| Formula | Symmetry | System | Functional | Polarization-dependent absorption edge shift [eV] | abs. coeff. (589 nm) [per μm] | Photovoltaic efficiency limit for an absorber thickness of 500 nm [%] | IPA optical dielectric constant | Abbe coefficient |
|---|---|---|---|---|---|---|---|---|
| InNb3O9 | P21 | gap: own, wavelength: 589, thickness: 500 | r2SCAN+rVV10 with independent particles and r2SCAN+rVV10's gap | 0.05 | 0.00 | 1.0 | 5.74 | 13.9 |